Simulation summary

formula  case  functional  remark  surface segregation energy, substitutional solute in bulk Mo to the TiN fracture surface, negative if bound [eV]
interfacial Ga in the Mo(110)/Ti-TiN(111) coincidence interface (Ti-terminated TiN)  Γ = 1/0.98 atoms/nm², 14:13 interface supercell, twisted by 0.8°, TiN lattice strained 0.2% and -2.7%  r2SCAN  not checked against measurements; an idealized interface, with no sites tried inside the TiN  -0.32